First-principles data

- Rb2TiBr4Cl2 (I4/mmm, tetragonal): DFT (PBEsol) formation energy -1.73 eV/atom
- Ca6HfSe8 (Fm-3m): hybrid DFT (HSE06) formation energy -2.08 eV/atom
- NiB4 (R-3m): DFT (LDA) (remark: doubtful: it includes the strain energy of another functional's geometry) formation energy -0.06 eV/atom
- RuFeIr3 (C2/m): PET-OMat-S (machine-learned potential) formation energy -0.03 eV/atom
- IrRh2Ni2Al5 (R3m): hybrid DFT (HSE06) (remark: doubtful: it includes the strain energy of another functional's geometry) formation energy -1.04 eV/atom
- ZnHgSe2 (Cm): hybrid DFT (HSE06) formation energy -0.57 eV/atom
- CoIrPt4Al8 (C2/m): optPBE-vdW (remark: doubtful: it includes the strain energy of another functional's geometry) formation energy -0.93 eV/atom
- SrRu2O6 (P-31m, trigonal): DFT (r2SCAN) formation energy -1.58 eV/atom
- SrMg2Sb2O8 (P-3, trigonal): DFT (r2SCAN) formation energy -2.19 eV/atom
- LaRhSi (P2_13, cubic): hybrid DFT (HSE06) (remark: doubtful: it includes the strain energy of another functional's geometry) formation energy -1.14 eV/atom
- MgHfIr2 (P4/mmm, tetragonal): SCAN+rVV10 (remark: doubtful: it includes the strain energy of another functional's geometry) formation energy -0.95 eV/atom
- RhTeBr (C2/m): r²SCAN+D3(BJ)-ATM formation energy -0.64 eV/atom